bixbyite In2O3 (Ia-3), vacancy of In, charge +1, spin 1, on the In site with 6 O at a mean 2.19 Å, about C1 symmetry, nucleus: In with 6 O at 2.07 to 2.29 Å, 2.29 Å from the atom with the most spin by r²SCAN on HSE06 geometries (remark: a lower, rearranged state exists; the state is in doubt; the sign means little, as η is near 1) -> NQCC of ¹¹⁵In 139 MHz
InGaZnO4 (P2/m), F on O's site next to Li on Zn's site, Ga and Zn ordered in rows, charge +1, spin 1/2, on the O site with 3 In and 1 Zn at a mean 2.12 Å, about Cs symmetry, nucleus: In with 6 O at 2.14 to 2.24 Å, 4.58 Å from the atom with the most spin, mean of 2 alike by PBEsol on HSE06 geometries (remark: the sign means little, as η is near 1) -> NQCC of ¹¹⁵In 158 MHz